Simulation summary

clean (110) surface of tungsten, surface W atom (bonded to 10 W, and to N of the adsorbate; 0.1 Å above the adsorbate-free surface's top heavy atom; one of 2 alike) beside the adsorbed product of the step SiMe3* → SiMe2* + Me* (earlier: SiMe3(NMe2) dissociates at its bond to NMe2), areal coverage of 0.88 per square nanometer by RPBE ΔSCF on r2SCAN+rVV10 geometries (remark: its lab check passed, but had no case like this; the product may have lower forms) => binding energy Eb of the tungsten 4f7/2 level with respect to the Fermi energy after calibration to one experimental line 31.20 eV, W 4f7/2 chemical shift referenced to the substrate's own W 4f7/2 line -0.19 eV
AlHCl2_ads → AlHCl_ads + Cl_ads on aluminum-terminated theta-phase CuAl2(001) by harmonic transition-state theory on rev-vdW-DF2 (remark: this method missed its lab check on barriers) => base-10 logarithm of the forward reaction rate constant in s⁻¹ at 200 °C 10.3, base-10 logarithm of the forward reaction rate constant in s⁻¹ at 300 °C 10.7, base-10 logarithm of the forward reaction rate constant in s⁻¹ at 400 °C 11.0, log10 of the backward rate constant in site⁻¹ s⁻¹ at 300 °C and unit coverages 10.8, log10 of the reaction probability per incident gas molecule at 300 °C 0.0
wurtzite AlN with 16.7% Y on the cation sublattice, (0001) film, 0% biaxial strain, Al40Y8N48 SQS cell, homogeneous polarization switching via the h-BN-like structure by HSE06 on r2SCAN+rVV10 geometries (remark: not checked against measurements) => activation barrier for ferroelectric switching 390.7 meV per formula unit
reaction Ta(N(CH3)2)2N* → Ta(N(CH3)2)2* + N* on N-terminated ε-TaN(10-11) by harmonic transition-state theory on rev-vdW-DF2 (remark: this method missed its lab check on barriers; the saddle has no imaginary mode on a rigid slab) => base-10 logarithm of the forward reaction rate constant in s⁻¹ at 200 °C -3.8, base-10 logarithm of the forward reaction rate constant in s⁻¹ at 300 °C -0.8, base-10 logarithm of the forward reaction rate constant in s⁻¹ at 400 °C 1.2, log10 of the backward rate constant in site⁻¹ s⁻¹ at 300 °C and unit coverages 9.7
[Si(C7H4O3)(OH)3]⁻(aq), trigonal bipyramidal, singlet, ligand bound by 1 carboxyl O and 1 phenolic O; ligand, in any protonation state: salicylate by ωB97M-V/SMD//B3LYP-D4 with no outer waters => Wiberg bond order from Si to the ligand's phenolic O 0.60, Wiberg bond index between Si and the carboxyl O of the ligand 0.45, Si–OH Wiberg bond index (min) 0.60, highest Wiberg bond index (WBI) between Si and a hydroxide ligand 0.70
amorphous InGaZnO4 of low density (5.53 g/cm³), O atom (bonded to 2 In and 2 Zn at 1.96 to 2.30 Å), defect-free, quenched sample 7 by LAK on r2SCAN geometries (remark: such values missed their lab check; a learned potential made the glass) => NQCC C_Q for ¹⁷O -2.01 MHz
diamond cubic Si, Fe(Si) defect, charge +1, spin 3/2, about Cs symmetry, nucleus: Si with 3 Si at 2.32 to 2.37 Å and 1 Fe at 2.39 Å, 2.39 Å from the atom with the most spin, mean of 2 alike by DD-PBE0 on HSE06 geometries (remark: not fully relaxed; may be spin-contaminated; not a gapped ground state in this method; sensitive to the k-mesh) => spin-up minus spin-down electron count in the atom's Voronoi cell -0.091 electrons
one V atom on free-standing pristine monolayer 1T-SnS2, where it lands by r2SCAN+rVV10 => atoms-in-molecules (AIM) charge on V 1.29 e, shortest V-S distance 2.29 angstrom, shortest V-Sn distance 2.58 angstrom
the gas-phase dissociation IrI(CO)3⁺ → Ir(CO)3 + I⁺ by ωB97M-V//ωB97X-D3(BJ) (remark: not checked against measurements; includes a large, rough spin-orbit shift) => dissociation energy (T = 0 K) 4.71 eV
cyclo[C(O)CCHCHCHCHCHCH] surface species on copper (111) by rev-vdW-DF2 => sum of net atomic Bader charges over the adsorbate -0.98 e, adsorption-induced work function shift Δφ for a surface area of 0.9 nm² per adsorbate -0.77 eV, harmonic ν_max of the adsorbate 3058 cm^-1
the gas-phase dissociative electron attachment e⁻ + Te(iPr)F → Te(iPr) + F⁻ by r2SCAN-D4//ωB97X-D3(BJ) (remark: not checked against measurements; a structure keeps a stray imaginary mode) => thermodynamic energy threshold E_thr at 0 K 0.28 eV
the reaction CH3CH2OH* → CH3CHOH* + H* on Mo(110) by rev-vdW-DF2 (remark: not checked against measurements) => ΔE of reaction with adsorbates at infinite separation -0.47 eV
amorphous phase of In-Ga-Zn-O with 1:3:2 cation stoichiometry, O atom (neighbours Ga at 1.85 Å (which has 4 O), Ga at 1.87 Å (4 O), Zn at 2.14 Å (3 O), Zn at 2.31 Å (4 O); 2.53 Å from the defect) at an O vacancy (charge 0; the missing O was bonded to 1 Ga and 3 Zn; nearest metals Zn at 1.4 Å, Ga at 1.6 Å, Zn at 2.0 Å, Zn at 2.0 Å and Ga at 3.1 Å) by HSE06 ΔSCF on r2SCAN geometries (remark: not checked against measurements; a learned potential made the glass) => oxygen 1s core-level binding energy minus its mean value in the film without defects 0.50 eV
one CO molecule on free-standing monolayer h-BN with a six-atom hole (one ring) whose 6 rim atoms each carry one H by HSE06-D3(BJ) on r2SCAN+rVV10 geometries (remark: r2SCAN+rVV10 missed its lab check on the few such cases measured) => adsorption energy (in its physisorption well on the way out, negative if bound) -0.110 eV, adsorption energy (in its physisorption well on the way in, negative if bound) -0.102 eV
bare TiN(100), Br atom (bonded to Ti of the surface) of reacted HBr (split into Br (on Ti) and H (on Ti)), coverage 0.86 per nm² by r2SCAN+rVV10 (remark: other products may be lower) => d(Br–Ti_surf) 2.52 angstrom, height above the topmost non-hydrogen atom of the adsorbate-free surface 2.6 angstrom
baddeleyite-type HfO2, Rh(Hf) defect, N↑ − N↓ equivalent to 0 μB at q = -1 and 1 μB at q = -2 by DD-r2SCAN (remark: the host also self-traps holes; such values missed their lab check) => photoluminescence linewidth at 0 K for recombination of a valence-band hole with the defect in charge state -2 0.58 eV
Ag (Fm-3m), unsupported (100) film with a thickness of 0.62 nm, made, 3-monolayer film, J ∥ [001], 300 K by RPBE on rescaled r2SCAN geometries (remark: not checked against measurements) => conductance per unit width in the ballistic limit (Fermi energy shifted by -0.2 eV) 6.23 G₀/nm, conductance per unit width in the ballistic limit (Fermi energy shifted by -0.1 eV) 6.71 G₀/nm, conductance per unit width in the ballistic limit (Fermi energy shifted by +0.1 eV) 7.24 G₀/nm, conductance per unit width in the ballistic limit (Fermi energy shifted by +0.2 eV) 7.50 G₀/nm
Rh_Mo in free-standing monolayer 2H-MoSe2 by HSE06 hybrid DFT (remark: such sites, shapes and spins missed their lab check) => net atomic charge of Rh from Bader analysis, charge state 0 0.12 e, minimum Rh–Se distance for defect charge -1 2.45 angstrom, net atomic charge of Rh from Bader analysis, charge state -1 0.14 e, minimum Rh–Se distance for defect charge -2 2.39 angstrom, net atomic charge of Rh from Bader analysis, charge state -2 0.11 e
Hf1 O4 Zr1 (Pc), N(O)–F(O) center, alloy with ordered site occupancies, energetically preferred defect structure taken separately for each charge by HSE06 hybrid DFT (remark: not checked against measurements) => lowest principal value of the force dipole tensor at defect charge q = 0 (positive when it dilates the crystal) -1.8 eV, intermediate eigenvalue of the elastic dipole tensor in charge state 0 (positive for lattice expansion) 4.8 eV, elastic dipole tensor, max. principal value (q = 0, > 0 for expansion) 6.2 eV
wurtzite GaN (P63mc), Ni(i) defect, charge +1, spin 1/2, about Cs symmetry, nucleus: Ga with 4 N at 1.94 to 1.95 Å, 3.92 Å from the atom with the most spin, mean of 2 alike by r2SCAN on HSE06 geometries (remark: the isotropic part lacks core polarization; in a test radical the isotropic part was over 25% off the all-electron value) => isotropic hf interaction constant a of ⁶⁹Ga 62.4 MHz, ⁶⁹Ga anisotropic hyperfine parameter b (A∥ = a + 2b) 5.58 MHz
sinoite (Si2N2O), H(i)–Al(Si) center, charge -1, spin 1/2, about C1 symmetry, nucleus: O with 2 Si at 1.62 Å, 2.39 Å from the atom with the most spin by HSE06 hybrid DFT (remark: this charge is never the stable one) => isotropic ¹⁷O HFCC -20.8 MHz, electron–nuclear dipolar coupling constant T for ¹⁷O (A∥ = A_iso + 2T) -4.74 MHz, ¹⁷O CQ -5.45 MHz, η_EFG 0.16, spin-up minus spin-down electron count in the atom's Voronoi cell 0.027 electrons, s-projected spin magnetization within the atom's PAW sphere 0.002 electrons
aqueous cleavage of the Si-N bond of SiF3-NHSiH3 (a cluster model of silicon nitride) by water (helped by acetic acid), microsolvated by 3 extra waters, 1 mol/L etchant, associative route by PBE0-D3(BJ)/SMD//B3LYP-D4 (remark: this method missed its lab check; no saddle was found, so a constrained structure stands in for it) => ΔG‡(TS1) vs. separated reactants (Si–O formation, 25 °C) 27.6 kJ mol⁻¹, ΔG(TS4) vs. separated reactants (Si–N cleavage, 25 °C) -1.5 kJ mol⁻¹
oxidation of the Si-Si bond in the silicon cluster model Si(OH)3-SiH3 by H2O2 in aqueous solution, multistep oxidation pathway, [etchant] = 1 M, without additional explicit water by r2SCAN-D4/SMD//B3LYP-D4 (remark: this method missed its lab check) => ΔG‡ at 25 °C (maximum rise in G from the reactants or any prior minimum) 112.0 kJ mol⁻¹, log10(k_Eyring/s⁻¹) per bond at 25 °C with 1 mol/L etchant -6.8
β-Si3N4(0001) with 6.0 NH2 and 6.0 NH per nm², band of the antisymmetric Si-N stretch of NH bonded to two Si (one mode per cell) at the reacting site before the step N-H* + MoCl5 → N-MoCl4* + HCl, 1.5 nm² cell by rev-vdW-DF2 (remark: such values missed their lab check in r2SCAN+rVV10; less sure, as it couples to atoms that were held) => harmonic frequency 926 cm^-1